Calculated properties

crystal & case & theory & remark & result \\
\hline
amorphous Ga-Zn oxide (Ga:Zn = 1:1) & O atom (bonded to 2 Ga and 1 Zn at 1.87 to 1.95 Å), defect-free, quenched sample 7 & HSE06 on r2SCAN geometries & such values missed their lab check; a learned potential made the glass & C_Q (e²qQ/h) of ¹⁷O 5.62 MHz \\
amorphous In-Zn oxide (In:Zn = 1:2) & O atom (bonded to 1 In and 3 Zn; 2.73 Å from the defect) at interstitial H (charge -1; as H on metal; nearest metals Zn at 1.9 Å, In at 1.9 Å, Zn at 1.9 Å, Zn at 3.2 Å and Zn at 3.2 Å) & DFT-r2SCAN & such values missed their lab check; a learned potential made the glass; usually not the lowest form at this charge; includes a lasting rearrangement of the glass & C_Q (e²qQ/h) of ¹⁷O 3.90 MHz; quadrupolar asymmetry parameter η$_{Q}$ 0.46 \\
amorphous In-Ga oxide (In:Ga = 1:5) & O atom (bonded to 2 In and 2 Ga; 2.80 Å from the defect) at interstitial H (charge +1; as a hydroxyl; nearest metals Ga at 2.5 Å, In at 2.6 Å, Ga at 2.6 Å, Ga at 2.7 Å and In at 2.8 Å) & HSE06 on r2SCAN geometries & such values missed their lab check; a learned potential made the glass & C_Q (e²qQ/h) of ¹⁷O -2.68 MHz \\
amorphous In-Ga-Zn oxide (In:Ga:Zn = 2:3:1) & O atom (bonded to 2 Ga and 1 Zn; 1.67 Å from the defect) at interstitial H (charge +1; as a hydroxyl; nearest metals Ga at 2.4 Å, Ga at 2.5 Å, Ga at 2.6 Å, In at 2.8 Å and Zn at 2.8 Å) & LAK on r2SCAN geometries & such values missed their lab check; a learned potential made the glass & C_Q (e²qQ/h) of ¹⁷O -4.48 MHz \\